Calculated properties

rhombohedral Al2CS [R-3m], (11-20) facet, 8.0 Å slab | GGA-PBEsol (remark: doubtful: it includes the strain energy of another functional's geometry) | specific surface energy 1.74 J m-2
RuIr5 [C2/m], (010) surface, 16.2 Å film | PET-OMat-S (machine-learned potential) | specific surface energy 2.85 J m-2
cubic NaO3Br [P2_13], (001) facet, 13.3 Å slab | GGA-PBEsol | specific surface energy 0.19 J m-2
wurtzite boron nitride, (11-20) facet, 8.9 Å slab | MACE-MPA-0 (machine-learned potential) | specific surface energy 2.85 J m-2
cubic MoRu2Al [Fm-3m], (110) facet, 6.4 Å slab | GGA-PBE (remark: doubtful: it includes the strain energy of another functional's geometry) | specific surface energy 2.15 J m-2
rhombohedral SrTiNi2Sb2 [R3m], (11-20) facet, 6.5 Å slab | MACE-MPA-0 (machine-learned potential) | specific surface energy 1.03 J m-2
monoclinic CoNi6 [C2/m], (100) facet, 9.9 Å slab | vdW-DF (remark: doubtful: it includes the strain energy of another functional's geometry) | specific surface energy 2.30 J m-2
rhombohedral bismuth antimonide (BiSb) [R3m], (11-20) facet, 13.3 Å slab | PBEsol+D3 (remark: doubtful: it includes the strain energy of another functional's geometry) | specific surface energy 0.64 J m-2
1T-nickel ditelluride, (10-10) facet, 6.7 Å slab | PET-OMat-S (machine-learned potential) | specific surface energy 0.34 J m-2
trigonal Cu2InScO4 [P-3m1], (11-20) facet, 6.5 Å slab | LDA (remark: doubtful: it includes the strain energy of another functional's geometry) | specific surface energy 1.19 J m-2
fcc copper, (001) facet, 5.3 Å slab | EAM (force field) | specific surface energy 1.31 J m-2 [observed: Cu (Fm-3m): mean surface energy 1.78 J/m²]
orthorhombic HfSnO4 [Cmmm], (100) facet, 13.6 Å slab | PW91 (remark: doubtful: it includes the strain energy of another functional's geometry) | specific surface energy 0.87 J m-2
4H-zinc sulphide [P6_3mc], (10-10) facet, 10.0 Å slab | PET-OMat-S (machine-learned potential) | specific surface energy 0.50 J m-2
zinc-blende cadmium sulphide, (110) facet, 18.8 Å slab | SCAN (remark: doubtful: it includes the strain energy of another functional's geometry) | specific surface energy 0.47 J m-2
monoclinic PtNi3 [C2/m], (110) facet, 8.8 Å slab | GGA-PBE | specific surface energy 2.10 J m-2
tetragonal Sr2CuO4 [I4/mmm], (001) facet, 6.0 Å slab | GGA-PBE (remark: doubtful: it includes the strain energy of another functional's geometry) | specific surface energy 0.44 J m-2
tetragonal cupric oxide (CuO) [P4_2/mmc], (101) facet, 10.1 Å slab | GGA-PBE (remark: doubtful: it includes the strain energy of another functional's geometry) | specific surface energy 0.58 J m-2
tetragonal MoNi [P4/mmm], (110) facet, 9.2 Å slab | GGA-PBE (remark: doubtful: it includes the strain energy of another functional's geometry) | specific surface energy 2.53 J m-2
rhombohedral ordered Ge0.5Si0.5C [R3m], (11-20) facet, 6.3 Å slab | GGA-PBE (remark: doubtful: it includes the strain energy of another functional's geometry) | specific surface energy 1.74 J m-2
dhcp palladium [P6_3/mmc], (0001) facet, 4.5 Å slab | GGA-PBE | specific surface energy 1.34 J m-2 [observed: Pd (fcc, Fm-3m): mean surface energy 2.1 J/m²]
orthorhombic TiTaAl4 [Amm2], (010) facet, 9.7 Å slab | r²SCAN | specific surface energy 1.94 J m-2
orthorhombic ordered Sn0.5Ge0.5O2 [Cmmm], (010) facet, 13.1 Å slab | PBE+D3(BJ) (remark: doubtful: it includes the strain energy of another functional's geometry) | specific surface energy 1.24 J m-2
tetragonal Zr2AlN3 [I4/mmm], (001) facet, 6.7 Å slab | revPBE (remark: doubtful: it includes the strain energy of another functional's geometry) | specific surface energy 1.68 J m-2
MgAg [R-3m], (10-10) surface, 3.4 Å film | GGA-PBE (remark: doubtful: it includes the strain energy of another functional's geometry) | specific surface energy 0.92 J m-2
YScInN3 [P3m1], (11-20) surface, 5.0 Å film | r²SCAN (remark: doubtful: it includes the strain energy of another functional's geometry) | specific surface energy 2.44 J m-2
Pr [P63/mmc], (0001) surface, 8.3 Å film | GGA-PBEsol | specific surface energy 1.07 J m-2
In2Ga3As5 [Cm], (010) surface, 4.1 Å film | GGA-PBEsol | specific surface energy 0.50 J m-2
GeSiO4 [I41md], (110) surface, 8.6 Å film | GGA-PBEsol | specific surface energy 1.10 J m-2
orthorhombic WIrO4 [Cmmm], (100) facet, 9.8 Å slab | PET-OMat-S (machine-learned potential) | specific surface energy 1.60 J m-2
inverse Heusler Fe2NiSi, (110) facet, 5.9 Å slab | GGA-PBEsol | specific surface energy 2.21 J m-2
monoclinic ordered InP0.6As0.4 [Cm], (010) facet, 4.3 Å slab | PET-MAD-S 1.6 (machine-learned potential) | specific surface energy 0.55 J m-2
orthorhombic Nb3AsP2 [Imm2], (010) facet, 15.2 Å slab | GGA-PBE | specific surface energy 2.41 J m-2